| crystal | symmetry | case | theory | remark | result |
|---|---|---|---|---|---|
| clean α-Al2O3(0001) | - | F atom (bonded to C, and to Al of the surface) of intact adsorbed octafluorocyclobutane, θ = 0.73 nm⁻² | r2SCAN on r2SCAN+rVV10 geometries | - | Q_Bader of F (ground state) -0.69 e |
| amorphous In-Ga-Zn oxide (In:Ga:Zn = 5:1:6) | - | Zn atom (bonded to 4 O; 3.24 Å from the defect) at an O vacancy holding one H (charge +1; as H on metal; the missing O was bonded to 1 In, 1 Ga and 1 Zn; nearest metals Ga at 1.8 Å, In at 2.0 Å, Zn at 2.8 Å, In at 3.4 Å and Zn at 3.7 Å) | r2SCAN | not checked against measurements; a learned potential made the glass; without the cell's charged background, about 0.2 eV higher per unit of positive charge; with the core hole its sign may differ | Zn 1s binding energy shift in the initial-state approximation, relative to the Zn mean in the pristine film -0.03 eV; Zn 1s BE shift (initial state only, same atom, defective minus pristine) 0.04 eV |
| T2-Mo5SiB2 | - | structure optimized with r2SCAN | PBEsol + Boltzmann transport with a constant relaxation time | the same calculation in r2SCAN missed its lab check on Hall coefficients for a constant mean free path | ordinary R_H (B ∥ a, B → 0, 295 K) -1.47 ×10⁻¹⁰ m³/C; low-field ordinary R_H (295 K, H ∥ c) -2.81 ×10⁻¹⁰ m³/C; ordinary ⟨R_H⟩ (295 K, B → 0, orientation average) -1.92 ×10⁻¹⁰ m³/C |
| antipolar orthorhombic (Pbca) HfO2 with Sn on 18.8% of the cation sites | - | stress-free, one quasi-random Hf26Sn6O64 cell | r2SCAN+rVV10 | - | ECN of Sn 6.8; average bond length l_av of Sn 2.129 angstrom; ECN of Hf 6.9; average bond length l_av of Hf 2.134 angstrom; ECN of O 3.5; average bond length l_av of O 2.131 angstrom |
| Al(CH3)3 adsorbed on Al-terminated θ-CuAl2(001) precovered with 2.2 hfac per nm² | - | 1.83 nm² cell, hfac: hexafluoroacetylacetonate | optB88-vdW//rev-vdW-DF2 | the same calculation in rev-vdW-DF2 missed its lab check on clean surfaces; the layer rearranges into a lower form than its reference; the search may have missed a lower arrangement of the layer | adsorption energy E_ads (negative = bound) -0.77 eV |
| borophosphosilicate glass with three B and two P to 14 Si (modelled as Si28B6P4O75) | - | reaction P-O + H2 → P-H + H-O of one molecule with one P-O bond, at one 1.58 Å bond picked for a low transition state, with the attacked P bonded to 4 O, and the leaving O to 1 P and 1 Si at an angle of 122° to the bond | r2SCAN+rVV10 | the glass is a bond-switching model; the highest of 3 saddles; the H passes by way of another atom; a higher saddle may lie on the way | ΔZPE‡ relative to the separated gas molecule and glass host 0.17 eV |
| tetragonal (P42/nmc) Hf0.5Zr0.5O2 with Fe on 6.25% of the cation sites and compensating vacancies on 1.56% of the O sites | - | stress-free, one quasi-random Hf15Zr15Fe2O63 cell | r2SCAN+rVV10 | - | volume per cation site 33.23 Å^3; net spin moment per supercell from a spin-parallel start 10 Bohr magnetons |
| tetragonal (P42/nmc) Hf0.5Zr0.5O2:Gd with Gd at a cation-site fraction of 6.25% and compensating V_O at an O-site fraction of 1.56% | - | -2% biaxial strain relative to the polar phase's (111) plane, lowest-energy orientation for this phase, one Hf15Zr15Gd2O63 SQS cell | HSE06 on r2SCAN+rVV10 geometries | not checked against measurements; the tetragonal cell is distorted, and is tetragonal only on average; 4f levels left out | shift of the highest occupied level from its position in the polar Pca2_1 film, using anion alignment -0.02 eV; E_CBM − E_CBM(polar Pca21 film), aligned at the anions 0.86 eV |
| the reaction Ti(C6H6)2(g) + 3/2 [AlI3]2(g) + 9/2 H2(g) → Al3Ti(s) + 2 C6H6(g) + 9 HI(g) | - | - | RPBE//rev-vdW-DF2 | this method missed its lab check, putting depositions too far uphill | ΔE_rxn (electronic) 6.97 eV; ΔG at 200 °C with each gas at 1 bar 3.92 eV; ΔG at 300 °C with each gas at 1 bar 3.34 eV; ΔG at 400 °C with each gas at 1 bar 2.78 eV |
| B4C | Cm, #8 | N interstitial (N(i)), using elemental reference phases for the atomic chemical potentials | HSE06 | a lower state may be missing; not checked against measurements | formation energy for E_F in the middle of the band gap 1.10 eV; energetically most favorable charge state, Fermi level halfway between VBM and CBM -1 e; defect formation energy of the 0 charge state for E_F at the valence band edge 1.86 eV; defect formation energy of the -1 charge state for E_F at the valence band edge 3.00 eV |
| one Pd atom on a free-standing octahedral (1T) SnS2 monolayer missing one S atom from the upper face and a nearest S atom from the lower face | - | - | RPBE on r2SCAN+rVV10 geometries | not checked against measurements | E_b for penetration through the sheet, from the landing site 1.39 eV |
| low-density a-InGaZnO4 model with ρ = 5.53 g·cm⁻³ | - | H atom (neighbours Ga at 1.56 Å (which has 3 O), In at 2.31 Å (4 O); nearest O at 2.58 and 2.76 Å) at an O vacancy holding one H (charge -1; as H on metal; the missing O was bonded to 1 In and 2 Ga; nearest metals Ga at 1.6 Å, In at 2.3 Å, Ga at 2.6 Å, Zn at 3.5 Å and Ga at 3.5 Å) | LAK on r2SCAN geometries | such values missed their lab check, which had only other elements; a learned potential made the glass; metals trap two of the electrons, and in HSE06 such forms are almost never as stable as charge +1; includes a lasting rearrangement of the glass | C_Q(²H) 0.079 MHz; EFG asymmetry parameter η 0.13 |
| free pair of neutral carbon and calcium atoms | - | putative electronic ground state | scalar-relativistic r2SCAN | - | energy separation of the two lowest-lying electronic configurations found at an internuclear distance of 1.6 Å 0.02 eV; energy separation of the two lowest-lying electronic configurations found at an internuclear distance of 1.8 Å 0.15 eV; energy separation of the two lowest-lying electronic configurations found at an internuclear distance of 2 Å 0.54 eV |
| wurtzite GaN | P63mc | Li on Ga's site, charge 0, Cs but nearly C3v symmetry | r2SCAN | - | average distance between the defect Li atom and 2 neighboring N atoms 1.968 angstrom; net μ_spin 2 Bohr magnetons |
| the reaction IrCl(CO)3* → IrCl(CO)2* + CO* on Si-terminated IrSi(011) (axes b < a < c) | - | - | harmonic transition-state theory on optB88-vdW//rev-vdW-DF2 | the same calculation in rev-vdW-DF2 missed its lab check on barriers; it probably has a faster way to split | base-10 logarithm of the forward reaction rate constant in s⁻¹ at 200 °C 12.0; base-10 logarithm of the forward reaction rate constant in s⁻¹ at 300 °C 12.1; base-10 logarithm of the forward reaction rate constant in s⁻¹ at 400 °C 12.2; log10(k_rev/s⁻¹) at 300 °C, per site at unit coverages 8.0; log10 of the probability of reaction per surface impingement from the gas at 300 °C 0.0 |
| amorphous In-Ga-Zn oxide (In:Ga:Zn = 3:2:1) | - | In atom (bonded to 4 O; to 5 O without the defect; 2.58 Å from the defect) at an O vacancy holding one H (charge +1; as H on metal; the missing O was bonded to 3 In and 1 Ga; nearest metals In at 1.9 Å, In at 2.2 Å, In at 2.6 Å, Ga at 2.7 Å and In at 3.8 Å) | HSE06 on r2SCAN geometries | such values missed their lab check, which had only other elements; a learned potential made the glass | nuclear quadrupole interaction constant C_Q(¹¹⁵In) 199 MHz |